DFT (r2SCAN) gives Ba2CaNSb (P4/mmm) (remark: doubtful: it includes the strain energy of another functional's geometry) an energy relative to the composition-weighted average of Ca3NSb and Ba3NSb in their Pm-3m forms of 67.81 meV atom⁻¹.